Simulation summary

formula & symmetry & theory & elongation of the equilibrium shape & flatness of the equilibrium shape & share of the equilibrium shape on its main form of face [%] & mean surface energy of the equilibrium shape [J/m²] & formation energy of a 5 nm particle [eV per atom] & sphericity of the equilibrium shape \\
\hline
SrZrGeO$_5$ & C2/c & r2SCAN+rVV10 & 1.05 & 1.55 & 31 & 1.28 & -2.887 & 0.91 \\